DFT results

TiSiO4 (Cmmm) by MACE-MPA-0 (machine-learned potential) -> volume per atom 9.3 A^3/atom
Al3P2As (P3m1, no. 156) by PBE+D3(BJ) -> volume per atom 21.1 A^3/atom
Al2Ga2PAs3 (P-4m2, no. 115), (001) in-plane biaxial strain of -0.5% by GFN1-xTB (tight binding) -> strain-induced change in total energy 0.314 meV per atom, average of the two in-plane principal stresses (tension taken as positive) -0.452 GPa
Ti7HfSi8 (Cm, no. 8) by r2SCAN meta-GGA -> volume per atom 15.1 A^3/atom